{"formula": "cubic Laves phase LaNi2", "case": "dilute Mn impurity", "xc": "r2SCAN", "remark": "it replaces La", "dissolution enthalpy under solute-saturated conditions [eV]": 0.28, "volume change [Å³ per solute atom]": -11.5, "solute magnetic moment [μ_B]": 4.3}